Q: What does SevenNet-l3i5 (machine-learned potential) give for monoclinic Pt₂Te₆W [C2/m]?
A: The atomic volume is 27.1 A^3/atom.

Q: What does PBEsol give for Mg4As2Te [P4/mmm]?
A: The ΔHf is -0.33 eV atom⁻¹.

Task: estimate the PBEsol result for cubic C₆Y [Pm-3m].
Answer: N(E) within ~0.2 eV of EF 0.220 states/eV per atom

Q: What does MACE-MPA-0 (machine-learned potential) give for rhombohedral In₂O₆ScY [R3]?
A: The atomic volume is 13.4 A^3/atom.

Q: What does r2SCAN give for fluorite-type Ga₂Pt (+0.8% biaxial strain parallel to (001))?
A: The frequency of the lowest Γ-point optical mode (negative values denote imaginary frequencies) is 161.5 cm-1.

Task: estimate the PBE result for MnSi2 [I4/mcm].
Answer: lattice constant a 5.683 Å, c 4.660 Å, crystal density 4.903 g/cm3, mean NN distance 2.410 Å and smallest separation between any manganese atom and another atom 2.330 Å
As measured, MnSi2 (tetragonal) has a density of 5.24 g/cm³.

Q: What does SevenNet-0 (machine-learned potential) give for HfZrTi2Se8 [C222]?
A: The atomic volume is 25.4 A^3/atom.

Task: estimate the HSE03 result for anatase (O₂Ti).
Answer: theoretical energy gap 3.37 eV
As measured, O2Ti (I41/amd) has a band gap of 3.2 eV (anatase, bulk value).